PET-OMat-S (machine-learned potential) gives Pb6SSe5 in C2/m, monoclinic (ε_biax = +1% in the (100) plane, all other strains zero) a lowest optical phonon at the zone centre (negative if imaginary) of -29.14 cm⁻¹.

DFT (r2SCAN) gives Co2Cd2Ge in P-3m1 a lowest optical phonon at the zone centre (negative if imaginary) of 111.9 cm⁻¹.

SevenNet-l3i5+D3(BJ) (machine-learned potential) gives Zn2ZrO4 (zinc zirconium oxide) in Imma, orthorhombic a lowest optical phonon at the zone centre (negative if imaginary) of 20.61 cm⁻¹.

DFT (PBEsol) gives the Nb-Rh compound Nb4Rh in I4/m, tetragonal a lowest optical phonon at the zone centre (negative if imaginary) of 137.3 cm⁻¹.

DFT (PBEsol) gives BaAl2Se2Te2 in Cccm, orthorhombic (+2% strain applied along the [100] axis) a lowest optical phonon at the zone centre (negative if imaginary) of 28.48 cm⁻¹, a mean electronic relative permittivity of 6.337 and a long-wavelength refractive index (mean over directions) of 2.517.

DFT (r2SCAN) predicts that Sn2S3Se in Ima2, orthorhombic (ε_biax = -1% in the (001) plane) has a lowest optical phonon at the zone centre (negative if imaginary) of 59.65 cm⁻¹, a mean lattice thermal conductivity at 300 K of 5.537 W/(m K) and a mean lattice thermal conductivity at 300 K with a single isotope of each element of 5.620 W/(m K).

PET-OMat-S (machine-learned potential) gives the Ru-Co-Ag compound RuCo2Ag in P3m1, trigonal a lowest optical phonon at the zone centre (negative if imaginary) of 62.79 cm⁻¹.

DFT (r2SCAN) gives CuAgCdGeS2Te2 in C2, monoclinic (fixed CuAgCdSiS2Te2 cell) a lowest optical phonon at the zone centre (negative if imaginary) of 21.86 cm⁻¹.

DFT (PBEsol) predicts that CdZn7S8 in P3m1 has a lowest optical phonon at the zone centre (negative if imaginary) of 29.02 cm⁻¹, a mean lattice thermal conductivity at 300 K of 14.76 W/(m K), a lattice thermal conductivity across the c axis at 300 K of 16.94 W/(m K) and a mean lattice thermal conductivity at 300 K with a single isotope of each element of 16.16 W/(m K).

r2SCAN+rVV10 gives SrGe2Br6 in C2/m, monoclinic a lowest optical phonon at the zone centre (negative if imaginary) of -59.62 cm⁻¹.

DFT (r2SCAN) predicts that CaCrMnP2 (calcium chromium manganese phosphide) in I-4m2, tetragonal (ε_biax = -1.5% in the (100) plane) (remark: doubtful) has a lowest optical phonon at the zone centre (negative if imaginary) of 152.1 cm⁻¹.

DFT (r2SCAN) gives SrMg5As4 in P-3m1 a lowest optical phonon at the zone centre (negative if imaginary) of 62.54 cm⁻¹, a mean lattice thermal conductivity at 300 K of 2.033 W/(m K), a lattice thermal conductivity across the c axis at 300 K of 2.019 W/(m K), a lattice thermal conductivity along the c axis at 300 K of 2.062 W/(m K) and a mean lattice thermal conductivity at 300 K with a single isotope of each element of 2.052 W/(m K).

PBEsol+D3(BJ) gives ZnAlAsS in R3m, rhombohedral a lowest optical phonon at the zone centre (negative if imaginary) of 65.97 cm⁻¹.

DFT (PBEsol) gives Ti4PdHg in P4/mmm (on the lattice of Zr4PdHg) a lowest optical phonon at the zone centre (negative if imaginary) of 41.35 cm⁻¹.

DFT (r2SCAN) gives LiMg2AlO4 in I-42m a lowest optical phonon at the zone centre (negative if imaginary) of 274.7 cm⁻¹, a mean electronic relative permittivity of 2.740, a long-wavelength refractive index (mean over directions) of 1.655 and a birefringence (extraordinary less ordinary index) of 0.014.

HSE06+D3 gives GaSbSe4 in P-42c, tetragonal (fixed GaPSe4 cell) a lowest optical phonon at the zone centre (negative if imaginary) of 42.01 cm⁻¹.

PET-OMat-S (machine-learned potential) predicts that the Mo-Ru-Pt-Al compound Mo5RuPtAl in Pmm2, orthorhombic has a lowest optical phonon at the zone centre (negative if imaginary) of 92.42 cm⁻¹.

PET-OMat-S (machine-learned potential) gives the La-Ag-Al compound LaAg4Al2 in I4/mmm, tetragonal a lowest optical phonon at the zone centre (negative if imaginary) of 37.67 cm⁻¹.

DFT (PBEsol) predicts that Rb2CdZnF6 (rubidium cadmium zinc fluoride) in Fm-3m, cubic has a lowest optical phonon at the zone centre (negative if imaginary) of 51.02 cm⁻¹, a mean electronic relative permittivity of 2.512, a long-wavelength refractive index (mean over directions) of 1.585 and a birefringence (extraordinary less ordinary index) of 0.000.

DFT (r2SCAN) predicts that Hg5Se2Te3 in I-4m2, tetragonal has a lowest optical phonon at the zone centre (negative if imaginary) of 12.50 cm⁻¹.

DFT (PBEsol) predicts that Cd7S3Te4 in Imm2, orthorhombic has a lowest optical phonon at the zone centre (negative if imaginary) of 24.03 cm⁻¹.

DFT (r2SCAN) predicts that Cd5Se4Te in R3m, rhombohedral has a lowest optical phonon at the zone centre (negative if imaginary) of 22.07 cm⁻¹, a mean lattice thermal conductivity at 300 K of 4.834 W/(m K), a lattice thermal conductivity across the c axis at 300 K of 5.051 W/(m K), a lattice thermal conductivity along the c axis at 300 K of 4.401 W/(m K) and a mean lattice thermal conductivity at 300 K with a single isotope of each element of 4.916 W/(m K).

DFT (PBEsol) predicts that K2H6GeO6 in R-3, rhombohedral has a lowest optical phonon at the zone centre (negative if imaginary) of 96.23 cm⁻¹, a mean electronic relative permittivity of 2.809, a long-wavelength refractive index (mean over directions) of 1.676 and a birefringence (extraordinary less ordinary index) of 0.026.

DFT (LDA) gives VP in I41md a lowest optical phonon at the zone centre (negative if imaginary) of 236.2 cm⁻¹.